First-principles data

LuLa₃O₆ [P3m1] / DFT-PBEsol / static k value: 24.5
CdAu₂SiSe₂Te₂ [C2] / DFT-PBEsol (remark: doubtful) / static k value: 19.1
TiCu₃LiTe₄ [P-43m], +1.5% equibiaxial strain in (111) / DFT-PBEsol / static k value: 10.6
AlSbO₄ [P2₁/c], cell parameters taken from ScSbO₄ / DFT-PBEsol (remark: doubtful) / static k value: 20.7 [experiment: unstrained AlSbO4 (P42/mnm): static permittivity = 6.3 (ceramic, at 4 GHz)]
Tl₂AgKO₂ [Cm] / DFT-PBEsol (remark: doubtful) / static k value: 18.7
AgF₂H [P6₃/mmc] / DFT-PBEsol / static k value: 7.3
Ruddlesden-Popper SnBa₂O₄, (001) in-plane biaxial strain of +1.6%, no out-of-plane cell relaxation / DFT-r2SCAN / static k value: 20.0
ordered Lu₂Se₂.₅S₀.₅ [P-1], cell parameters taken from Y₄Se₅S / DFT-PBEsol / static k value: 22.1